Simulation summary

formula, system, method, smallest-magnitude principal component of the carbon-13 HFC tensor [MHz], intermediate-magnitude principal value of the ¹³C hyperfine tensor [MHz], ¹³C hyperfine principal value Azz (largest in magnitude) [MHz], core-polarization contribution to the ¹³C isotropic hyperfine coupling constant [MHz]
4H-SiC, "defect pair of a carbon interstitial and an arsenic-on-silicon substitution, 4H polytype, charge 0, spin 1/2, on the hexagonal site of Si, about Cs symmetry, nucleus: C with 1 C at 1.40 Å and 3 Si at 1.83 to 1.88 Å, 1.4 Å from the atom with the most spin", hybrid DFT (HSE06), -16.0, -18.6, 21.8, -12.9
cubic diamond (C), "substitutional copper, charge -2, spin 1/2, about Cs symmetry, nucleus: C with 4 C at 1.53 to 1.55 Å, 3.87 Å from the atom with the most spin, mean of 2 alike", hybrid DFT (HSE06), 13.8, 14.0, 18.7, -1.24